Calculated properties

formula  system  theory  remark  base-10 logarithm of the per-site net rate in s⁻¹ at 150 °C, assuming no competing reactions  base-10 logarithm of the per-site net rate in s⁻¹ at 250 °C, assuming no competing reactions  base-10 logarithm of the per-site net rate in s⁻¹ at 350 °C, assuming no competing reactions
amorphous HfO2 surface bearing 6.7 OH groups per nm²  reaction [C2H5O]* + Hf(NEtMe)4 → NEtMe* + [C2H5O]Hf(NEtMe)3 (Hf(NEtMe)4 = tetrakis(ethylmethylamido)hafnium) at a full inhibitor layer of ethanol (bound by EtOH + OH* → C2H5O* + H2O; 5.9 per nm²), 1.19 nm² cell, gas at 10 Pa  transition-state theory on optB88-vdW//r2SCAN+rVV10  not checked against measurements; crowded by its periodic images; from a constrained structure, not a true saddle; one patch of a glass that a learned potential made; with estimated vibrations  -28.1  -24.1  -21.4